DFT results

- InGaZnO4 in the amorphous phase, O atom (bonded to 2 In and 1 Ga; 2.99 Å from the defect) at interstitial H (charge -1; as a hydroxyl; nearest metals Ga at 2.2 Å, Ga at 2.5 Å, Ga at 2.7 Å, Zn at 2.8 Å and In at 3.0 Å): LAK on r2SCAN geometries (remark: such values missed their lab check; a learned potential made the glass; metals trap two of the electrons, and in HSE06 such forms are almost never as stable as charge +1; includes a lasting rearrangement of the glass) quadrupole coupling C_Q of ¹⁷O 5.18 MHz
- first transition state in the aqueous cleavage of the Si-Si bond of Si(SiH3)2(OH)-SiH3 (a cluster model of silicon) by HF, 3 further explicit waters, etchant at 1 mol/L, associative path; at this point: Si-F forms and 2 H transfers: ωB97M-V/SMD//B3LYP-D4 Si-Si Wiberg bond order (bond to the leaving group) 0.88, intrinsic atomic orbital charge on the central Si 0.63 e, intrinsic atomic orbital charge on the leaving Si 0.26 e, Si-F Wiberg bond order (forming bond) 0.20
- a 3-layer stack of H-MoTe2 in AbA CaC AbA stacking, sites lettered from the bottom, anions in capitals: r2SCAN+rVV10 (remark: not checked against measurements) theoretical band gap 1.09 eV
- α-quartz SiO2 (space group P3221), Li on Si's site: r2SCAN with HSE06 band edges + a polaron self-interaction correction (remark: an unsure finite-size correction; the host's gap may be too narrow; the carriers probably lie mostly on the host's atoms) transition level above valence band (-2/-3) 5.73 eV, transition level below conduction band (-2/-3) 2.07 eV
- w-Zn0.833Ca0.167O with a 180° domain wall on (10-10), IDB* zigzag wall, one random alloy configuration, 216-site supercell: r2SCAN+rVV10 lattice constant a (of a single domain) 3.316 Å, lattice constant c (of a single domain) 5.223 Å
- gaseous TiFCl2⁺, singlet, cation of: dichlorofluorotitanium: ωB97X-D3(BJ) harmonic wavenumber (mode 1 of 6 in ascending order) 114 cm-1, harmonic wavenumber (mode 2 of 6 in ascending order) 143 cm-1, harmonic wavenumber (mode 3 of 6 in ascending order) 181 cm-1, harmonic wavenumber (mode 4 of 6 in ascending order) 524 cm-1, harmonic wavenumber (mode 5 of 6 in ascending order) 604 cm-1, harmonic wavenumber (mode 6 of 6 in ascending order) 866 cm-1
- gaseous 1,2,4-triazole, C atom (bonded to H and 2 N; C-N 1.32 to 1.34 Å), free gas-phase molecule: r2SCAN on r2SCAN+rVV10 geometries Bader charge of C (ground state) 1.09 e, Bader charge of C (with the core hole, counting its charge) -0.22 e
- the Σ3 (77-2)/(1 1 10)[1-10] asymmetric tilt grain boundary in bcc W: PBEsol+SOC + Landauer transport (remark: the same calculation in r2SCAN missed its lab check) specific resistance 1.76 fΩ m², mean electron reflection probability (incident from the (77-2) grain) 56.8 %, mean electron reflection probability (incident from the (1 1 10) grain) 59.5 %, Landauer conductance per area 0.3303 ×10¹⁵ S/m²
- ScF3(100) at its fivefold site, reaction Sc(CO)* + 3 F* → Sc vacancy + ScF3(CO)(g) at a top Sc atom (originally bonded to 5 F), 1.62 nm² cell: r2SCAN+rVV10 (remark: not checked against measurements; the vacancy's form may be peculiar to r2SCAN+rVV10) desorption energy of the etch product 5.48 eV
- gaseous PtO(OH), name: hydroxooxoplatinum: ωB97M-V//ωB97X-D3(BJ) (remark: not checked against measurements; unsure, as CCSD(T) disagrees; the double hybrid and the other functionals disagree) adiabatic ionization energy 9.95 eV
- Si2N2O (amorphous, surface groups per nm²: 1.7 NH2, 3.4 OH, 3.4 NH), etch step (*NH)2(*O)SiF + HF(g) + NH3(g) → (*NH)(*O)SiF2 + *NH2 + NH3(g) (HF breaking the Si-N back bond, with NH3 as the proton's relay), site: Si, initial bonds (Å): F 1.59, O 1.64, N 1.69, N 1.71, bond broken: 1.71 Å, cell area: 1.18 nm²: r2SCAN+rVV10 (remark: not checked against measurements; one patch of a glass that a learned potential made; one site of one small amorphous model; the surface is metastable, as it has a lower form) co-adsorption energy of both molecules before reaction (negative if bound) -1.31 eV
- CH3CH2CH2/RhSi(011) (MnP-type, Si-terminated, axes b < a < c): rev-vdW-DF2 net Bader charge on the adsorbate -0.61 e, work function change on adsorption (one adsorbate per 1.58 nm²) -0.18 eV, highest harmonic wavenumber of the adsorbate 3007 cm-1
- monoclinic (P21/c) Hf0.5Zr0.5O2 with Y on 3.12% and Ga on 3.12% of cation sites and compensating vacancies on 1.56% of O sites, zero stress, one Hf15Zr15YGaO63 special quasirandom structure (SQS): r2SCAN+rVV10 effective coordination number of Y 6.8, mean bond length of Y 2.252 Å, effective coordination number of Hf 6.7, mean bond length of Hf 2.129 Å, effective coordination number of Zr 6.6, mean bond length of Zr 2.133 Å
- second transition state in the aqueous cleavage of the Si-N bond of SiF3-N(SiH3)2 (a cluster model of silicon nitride) by HF with HCl, 3 further explicit waters, etchant at 1 mol/L, its parts already together, associative path; at this point: H transfer: ωB97M-V/SMD//B3LYP-D4 Si-N Wiberg bond order (bond to the leaving group) 0.62, intrinsic atomic orbital charge on the central Si 2.02 e, intrinsic atomic orbital charge on the leaving N -1.23 e
- interstitial Li in amorphous Al2O3, EF at midgap: r2SCAN+rVV10 on r2SCAN geometries (remark: not checked against measurements; a learned potential made the glass) most stable charge state 1 e
- Br-terminated Si(001)-(2×1) except at the reaction site, reaction PH3(g) → PH2* + H* (dissociative adsorption) at the two atoms of one dimer (bare Si and bare Si), A = 2.36 nm² per surface cell: HSE06-D3(BJ)//r2SCAN+rVV10 with a CCSD(T) cluster correction (remark: r2SCAN+rVV10 missed its lab check on barriers) activation barrier (from the adsorbed state) 0.88 eV, transition-state energy (relative to the separated reactants) -0.58 eV, reverse barrier 1.91 eV
- gaseous ReO(NH2), name: amidooxorhenium: ωB97M-V//ωB97X-D3(BJ) (remark: a ground state's spin is unsure) change in the anion's energy on relaxing from the neutral's geometry -0.20 eV
- clean α-Al2O3(0001), I atom (in I3Ti; bonded to Ti, and to Al of the surface; one of 3 alike) of reacted TiI4 (split into I3Ti (on Al and O) and I (on Al)), coverage 0.73 × 10¹⁴ cm⁻²: HSE06 ΔSCF on r2SCAN+rVV10 geometries (remark: its lab check passed, but had no case like this; other products may be lower; less sure, as electrons probably drifted into a level that the hole pulls down) core-level I 3d5/2 binding energy (from the vacuum level of the adsorbate-free surface, calibrated to one measured line) 625.43 eV
- polar orthorhombic (Pca21) Hf0.5Zr0.5O2 with C on 3.12% of the cation sites, zero stress, one Zr16Hf15CO64 special quasirandom structure (SQS): r2SCAN+rVV10 effective coordination number of O 3.3, mean bond length of O 2.094 Å
- a single Co adatom on bare MgO(100): r2SCAN+rVV10 (remark: this method missed its lab check on metal adatoms) adsorption energy from the free atom (negative if bound) -1.596 eV
- wurtzite AlN alloyed with Zn and Si at 8.33% and 8.33% of the cation sites, respectively, (0001) thin film under +1% biaxial strain, one quasirandom Al40Zn4Si4N48 supercell: LDA (remark: not checked against measurements) lattice constant a 3.115 Å, lattice constant c 4.926 Å
- bare NiSi(010), in the setting Pnma, whose b is the shortest axis, surface Ni atom (bonded to 4 Si, and to Br of the adsorbate; 0.2 Å above the adsorbate-free surface's top heavy atom) beside intact adsorbed HBr, coverage 0.89 per nm²: RPBE ΔSCF on r2SCAN+rVV10 geometries (remark: its lab check passed, but had no case like this; the thin slab distorts; the surface is metastable, as it has a lower form; at best metastable, as a reacted form is lower) core-level Ni 2p3/2 binding-energy shift (relative to the substrate's own line) -0.83 eV
- Ta2Be (space group I4/mcm, no. 140), J ∥ [001] on (100), single crystal, Fuchs-Sondheimer-type diffuse surfaces with p = 0: r2SCAN + a Boltzmann size-effect model (remark: not checked against measurements; its bulk resistivity comes from a calculation that missed its lab check) square-wire resistivity at 295 K (5 nm wide) 35.3 μΩ cm, square-wire resistivity at 295 K (10 nm wide) 28.9 μΩ cm, square-wire resistivity at 295 K (20 nm wide) 25.7 μΩ cm
- 4H-SiC (space group P63mc, no. 186), Sb replacing Si (Sb_Si), 4H structure, h site of the Si sublattice, defect charge +1, 1 × 10^20 defects per cm³, scattering by free carriers omitted, mean over directions: r2SCAN + T-matrix and Boltzmann transport (remark: this method missed its lab check on dopants that give free carriers; the defect's scattering is probably a little low) reduction of the lattice thermal conductivity at 300 K 61 %, added thermal resistivity at 300 K 3.7 m K/kW